First-principles data

r2SCAN predicts that Mg2MnNa3Se6 (space group C2/m) has a density of 4.09 g/cm³, an energy above competing phases of 49 meV/atom, a cohesive energy of 3.20 eV/atom and a states at Fermi level of 0.43 per eV per atom.